{"formula": "the reaction CH3CCH* + O* → CH2CCH* + OH* on Ir(100)", "xc": "RPBE//rev-vdW-DF2", "remark": "not checked against measurements", "reaction energy (each species adsorbed separately) [eV]": -0.06}